| crystal | space group | system | method | remark | result |
|---|---|---|---|---|---|
| CuAu-ordered Ga0.5Al0.5As | P-4m2, No. 115 | Pd_{Al} defect, an ordered alloy | DFT (r2SCAN) | this charge state isn't settled | Bader charge of the Pd atom (defect charge +2) -0.05 e; Bader charge of the Pd atom (defect charge +1) -0.07 e; Bader charge of the Pd atom (defect charge 0) -0.05 e; Bader charge of the Pd atom (defect charge -1) -0.10 e |
| GaSb (space group F-43m) doped with Mg to 1.1×10²¹ cm⁻³ (6.25% substitution of Ga) | - | periodic array of neutral dopants, at the undoped r2SCAN+rVV10 lattice, no spin-orbit coupling | TASK on r²SCAN geometries | not checked against measurements | Fermi level below the valence band edge (undoped host with as many holes in rigid bands) 0.415 eV; density of states at the Fermi level (undoped host with as many holes in rigid bands) 4.5e+21 per eV per cm³ |
| bare (001) surface of monoclinic ZrO2 | - | surface Zr atom (bonded to 4 O, and to Cl of the adsorbate; 0.9 Å below the adsorbate-free surface's top heavy atom) beside reacted SiMe3Cl (split into C3H9Si (on O) and Cl (on Zr)), coverage 0.93 per nm² | r²SCAN ΔSCF on r²SCAN+rVV10 geometries | its lab check passed, but had no case like this; the surface is metastable, as it has a lower form; its calibration, in a metal, may not carry over; other products may be lower; less sure for a transition metal in a compound | core-level Zr 3d5/2 binding energy (from the vacuum level of the adsorbate-free surface, calibrated to one measured line) 187.19 eV |
| α-cristobalite SiO2(101) surface with 4.9 single silanol groups/nm² | - | reaction O-Si(SiCl3)Cl2* + H2O + NH3 → O-Si(SiCl3)Cl(OH)* + NH3·HCl (co-reactant's ligand exchange; following O-H* + Si2Cl6 → O-Si(SiCl3)Cl2* + HCl; the grafted Si is bonded to one O of the surface; SiCl3 = trichlorosilyl), 1.63 nm² cell | HSE06-D3(BJ)//r²SCAN+rVV10 | - | theoretical gap of the thin slab with its surface states (before the step) 6.80 eV; highest occupied level of the slab (before the step, relative to vacuum) -8.32 eV; lowest unoccupied level of the slab (before the step, relative to vacuum) -1.52 eV; theoretical gap of the thin slab with its surface states (at the transition state) 6.20 eV |
| Ge(100)-(2×1) surface with one OH and one H per dimer (all OH on the same side of the dimer row) | - | etch step (*Ge)2(*GeH)Ge(OH) + HCl(g) → (*Ge)(*GeH)GeCl(OH) + *GeH (HCl breaking the Ge-Ge back bond), at the Ge that starts bonded to O at 1.80, Ge at 2.44, Ge at 2.45 and Ge at 2.52 Å, whose 2.45 Å bond breaks, 1.28 nm² cell | rev-vdW-DF2//r²SCAN+rVV10 | not checked against measurements | reaction energy (from the separated reactants to the product) -0.15 eV; reaction energy (from the separated reactants to the product, at the best site found) -0.24 eV |
| dissociation of adsorbed CH3OH into adsorbed CH3O and H on the Ir(111) surface precovered with 1.9 MeCp ligands per nm² | - | 1.61 nm² cell | RPBE//rev-vdW-DF2 | it binds differently on the clean surface; the clean surface's cell may differ in width | energy of the transition state less that on the clean surface, both relative to the gas 0.21 eV |
| a-Al2SiO5 | - | reaction Si-O + HCl → Si-Cl + H-O of one molecule with one Si-O bond, at one 1.57 Å bond picked for a low transition state, with the attacked Si bonded to 4 O, and the leaving O to 1 Si and 1 Al at an angle of 134° to the bond, at the transition state | r²SCAN+rVV10 | a learned potential made the glass; the attacked bond doesn't fully break | Bader charge of the attacked Si 3.22 e; Bader charge of the leaving O -1.54 e; Bader charge of the molecule's Cl -0.71 e; Bader charge of the transferred H 0.65 e |
| amorphous oxide with a metal composition of In:Ga:Zn = 5:1:6 | - | Ga atom (neighbours O at 1.82, 1.87 and 1.92 Å; H at 1.62 Å; nearest metal In at 2.96 Å; 1.62 Å from the defect) at an O vacancy holding one H (charge +1; as H on metal; the missing O was bonded to 3 In and 1 Ga; nearest metals Ga at 1.7 Å, In at 2.4 Å, In at 2.4 Å, In at 2.8 Å and Zn at 3.5 Å) | r²SCAN ΔSCF | not checked against measurements; a learned potential made the glass; without the cell's charged background, about 0.2 eV higher per unit of positive charge | core-level Ga 2p binding-energy shift (relative to its element's mean in the defect-free film) -0.08 eV |
| diamond(111), with one H on each top C atom | - | ordered monolayer of the alkene C20H40 (C-H* + R-CH=CH2 → C-CH2CH2R*, R = octadecyl), 3.65 molecules per nm², 1 per cell | BEEF-vdW on rev-vdW-DF2 geometries | this kind of calculation missed its lab check; such changes were mostly too negative | change in work function on coating (the step in the vacuum level, with no band bending) -0.37 eV |
| sapphire (aluminum(III) oxide) | - | Nb_{Al} defect, charge 0, spin 1, about C3 symmetry | hybrid DFT (HSE06) | - | net spin on all the Al atoms 0.05 electrons; net spin on all the Nb atoms 1.51 electrons; net spin on all the O atoms 0.44 electrons |
| substrate-free HfO2 film with a thickness of 8 cation layers, cut parallel to the (101) plane of the polar Pca21 crystal | - | polar axis c, with 3 HCl taken up on each face per 36 Å² cell | r²SCAN+rVV10 | not checked against measurements; includes the effect of the field from its faces' net charge; the bare film is only metastable; it may have no barrier to the lower form; only metastable | energy change from the bare film (per HCl taken up, negative if favorable) -1.647 eV |
| gaseous GaMe3(py) | - | name: trimethyl(pyridine)gallium | B2GP-PLYP-D3(BJ)//ωB97X-D3(BJ) | not checked against measurements | vertical ionization energy 8.43 eV; adiabatic ionization energy 7.36 eV; vertical electron affinity 0.03 eV; adiabatic electron affinity 0.48 eV; anion vertical detachment energy 0.70 eV |